pristine Co(0001), surface Co atom (bonded to 9 Co, and to Ti of the adsorbate; 0.1 Å below the adsorbate-free surface's top heavy atom) beside the adsorbed product of the step TiCl4 → TiCl3* + Cl*, coverage 1.19 per nm²
functional: r2SCAN ΔSCF on r2SCAN+rVV10 geometries
remark: its lab check passed, but had no case like this; its calibration, in a metal, may not carry over; the product may have lower forms; about the mean of a spin-split line
core-level Co 2p3/2 binding energy (from the Fermi level, calibrated to one measured line): 778.59 eV